{"compound": "orthorhombic magnesium silicon nitride", "space_group": "Pna21", "system": "substitutional sulfur impurity at the nitrogen site (S_N) (site 1 of 2), 1 in 16", "method": "DFT (PBE)", "remark": "doubtful: it includes the strain energy of another functional's geometry", "substitution energy [eV]": 3.69}
{"compound": "Mg4ZnO5", "space_group": "R-3m", "system": "substitutional hydrogen impurity at the oxygen site (H_O) (site 3 of 3), 1 in 20", "method": "SevenNet-l3i5 (machine-learned potential)", "substitution energy [eV]": 4.91}
{"compound": "AlGaP2", "space_group": "P-4m2", "system": "substitutional selenium impurity at the phosphorus site (Se_P), 1 in 16", "method": "DFT (r2SCAN)", "remark": "doubtful: it includes the strain energy of another functional's geometry", "substitution energy [eV]": 0.84}
{"compound": "B2NP", "space_group": "R3m", "system": "substitutional carbon impurity at the phosphorus site (C_P), 1 in 7", "method": "MACE-MPA-0 (machine-learned potential)", "substitution energy [eV]": 0.08}
{"compound": "In5AlP6", "space_group": "Pm", "system": "substitutional arsenic impurity at the phosphorus site (As_P) (site 3 of 6), 1 in 12", "method": "DFT (PBE)", "substitution energy [eV]": 0.08}
{"compound": "HfZrTiN3", "space_group": "C2", "system": "C substituting for N (site 2 of 3), 1 in 15", "method": "SevenNet-l3i5 (machine-learned potential)", "substitution energy [eV]": 1.37}
{"compound": "GeSi7", "space_group": "Pm", "system": "As substituting for Si (site 1 of 7), 1 in 28", "method": "PET-MAD-S 1.6 (machine-learned potential)", "substitution energy [eV]": 0.07}
{"compound": "cubic BaSnO3", "space_group": "Pm-3m", "system": "In substituting for Ba, 1 in 8", "method": "PET-OMat-S (machine-learned potential)", "substitution energy [eV]": 4.92}